DFT-HSE06 gives the complex formed by a strontium-on-hafnium substitution and a missing oxygen atom in o-HfO₂ (#29) (minimum-energy configuration at every charge state) (remark: not checked against measurements) a relaxation volume in charge state -2 with the Fermi level at the valence band maximum of 11.0 Å3, a relaxation volume of the defect with charge -2, electron chemical potential at the CBM of 8.2 Å3, a sensitivity of the defect formation energy to biaxial tensile strain in the (001) plane, charge state -2, electron chemical potential at the VBM of -189 meV/% and a dE_f/dε (uniaxial stress ∥ [100], tensile ε > 0, q = -2, EF = E_VBM) of -20 meV/%.